{"compound": "Hg2S3Se3Zn4", "space_group": "P3m1", "method": "vdW-DF3-opt2", "formation enthalpy [eV per atom]": -0.54}
{"compound": "ScInN2", "space_group": "P2/m", "method": "MGGAC", "electron effective mass [m_0]": 0.56}
{"compound": "NaS2TlZn", "space_group": "C2/m", "method": "r2SCAN+SOC", "electron effective mass [m_0]": 0.60}
{"compound": "AlNbTiW", "space_group": "I4/mmm", "method": "SCAN", "density of electronic states g(E) within roughly 0.4 eV on either side of the Fermi level [states/eV per atom]": 0.572}
{"compound": "GaN7Sc6", "space_group": "I4/mmm", "method": "HSE06", "formation enthalpy [eV per atom]": -1.79}
{"compound": "AgIn4Ni", "space_group": "P4/mmm", "system": "under 6 GPa", "method": "r²SCAN", "softest optical mode frequency at q = 0 (negative if unstable) [cm-1]": 84.45}
{"compound": "Ge4SiSn7", "space_group": "P3m1", "method": "OFR2", "density of electronic states g(E) within roughly 0.4 eV on either side of the Fermi level [states/eV per atom]": 0.109}
{"compound": "Au2YZn3", "space_group": "P6/mmm", "system": "at the lattice parameters of YNi2Zn3", "method": "r²SCAN", "product of resistivity and electron mean free path along the c direction [10⁻¹⁶ Ω m²]": 9.595}
{"compound": "InSSb3Se2Te3", "space_group": "Cm", "method": "rVV10", "V/N [Å^3/atom]": 30.5}
{"compound": "CRu3Sc", "space_group": "Pm-3m", "method": "optB86b-vdW", "V/N [Å^3/atom]": 13.3}
{"compound": "BiH4MoSr4", "space_group": "Cmmm", "method": "MACE-MPA-0 (machine-learned potential)", "remark": "doubtful: the cell and its end members may not have kept one structure", "mixing enthalpy with respect to I4/mmm Sr2BiH2 and I4/mmm Sr2MoH2 [meV/atom]": -8.423}
{"compound": "Cd2HgTe4Zn", "space_group": "P3m1", "method": "r²SCAN", "formation enthalpy [eV per atom]": -0.45}
{"compound": "15R-SiC", "space_group": "R3m", "system": "+0.8% uniaxial strain along [11-20]", "method": "PBEsol", "softest optical mode frequency at q = 0 (negative if unstable) [cm-1]": 160.7}
{"compound": "CdSTe4Zn4", "space_group": "Imm2", "method": "r²SCAN", "electron effective mass [m_0]": 0.12}
{"compound": "Fe7Mn", "space_group": "Fm-3m", "system": "at the lattice parameters of MnNi7", "method": "PBEsol+DMFT", "calculated band gap [eV]": 0.00}
{"compound": "litharge (OPb)", "system": "+3% biaxial (110) strain at constant perpendicular cell length", "method": "r2SCAN+rVV10", "softest optical mode frequency at q = 0 (negative if unstable) [cm-1]": 79.88}
{"compound": "Cu2Ge2La", "space_group": "I4/mmm", "method": "PBEsol", "ρ(300 K) [micro-ohm cm]": 14.1}
{"compound": "LaAg2Al", "space_group": "Fm-3m", "method": "WC", "V/N [Å^3/atom]": 21.4}
{"compound": "Ga2SeTe2", "space_group": "Cc", "system": "-1.5% biaxial (010) strain at constant perpendicular cell length", "method": "PBEsol", "softest optical mode frequency at q = 0 (negative if unstable) [cm-1]": 35.64}
{"compound": "Al6CuTa", "space_group": "P4/mmm", "method": "PET-MAD-S 1.6 (machine-learned potential)", "elastic tensor component C44 [GPa]": 35.90, "VRH Poisson's ratio": 0.299, "longitudinal wave velocity of the polycrystalline aggregate [km s⁻¹]": 5.791, "aggregate shear-wave velocity VS [km s⁻¹]": 3.103, "Debye temperature derived from elastic moduli [K]": 417.4}
{"compound": "Ba2CaO6Ru", "space_group": "I4/m", "method": "PBEsol", "remark": "not the ground state", "elastic tensor component C13 [GPa]": 76.10, "elastic tensor component C33 [GPa]": 216.2, "elastic tensor component C44 [GPa]": 19.93, "max. atomic spin moment ms [μB]": 1.005, "VRH Poisson's ratio": 0.349, "longitudinal wave velocity of the polycrystalline aggregate [km s⁻¹]": 5.422}
{"compound": "InAlO3", "space_group": "R3m", "system": "+1% uniaxial strain along [11-20]", "method": "r2SCAN+rVV10", "V/N [Å^3/atom]": 10.9}
{"compound": "Br6RbV", "space_group": "C2/m", "method": "r²SCAN", "softest optical mode frequency at q = 0 (negative if unstable) [cm-1]": 29.61}
{"compound": "In2Hf2O7", "space_group": "C2/m", "method": "HSE06", "calculated band gap [eV]": 4.33}
{"compound": "Ag2SrTe2", "space_group": "P-3m1", "method": "HSE06", "V/N [Å^3/atom]": 29.6}
{"compound": "Ag2S4W", "space_group": "I-42m", "system": "+3% strain along [100], no Poisson relaxation", "method": "DD-RSH-CAM", "calculated band gap [eV]": 2.54}
{"compound": "Sc2SnSiO7", "space_group": "Cm", "method": "MACE-MPA-0 (machine-learned potential)", "remark": "without LO-TO splitting", "highest optical phonon frequency at Γ [cm-1]": 984}
{"compound": "CdGeSe4Zn", "space_group": "I-4", "method": "PBEsol", "remark": "without LO-TO splitting", "highest optical phonon frequency at Γ [cm-1]": 275}
{"compound": "FeLa2NiO6", "space_group": "R-3", "method": "PBEsol", "D_calc [g cm⁻³]": 7.276, "avg. NN distance rNN [Å]": 2.003, "unit-cell edge length a [Å]": 5.448, "lattice constant c [Å]": 13.01, "mean bond length between the Fe site and its 6 nearest neighbours [Å]": 1.890}
{"compound": "Ga4AlSb5", "space_group": "Imm2", "method": "PBEsol", "remark": "doubtful: the gap is so narrow that the bands may be inverted", "electron effective mass [m_0]": 0.02}
{"compound": "tetragonal CHN", "system": "under 1.5 GPa", "method": "PET-OMAD-S+D3(BJ) (machine-learned potential)", "softest optical mode frequency at q = 0 (negative if unstable) [cm-1]": 251.5}
{"compound": "NiPtV10", "space_group": "P-1", "method": "PBEsol", "calculated band gap [eV]": 0.00}